- Fe2Ni (space group Immm), +2% biaxial strain parallel to (010): AM05 net magnetic moment μ 1.96 μB per atom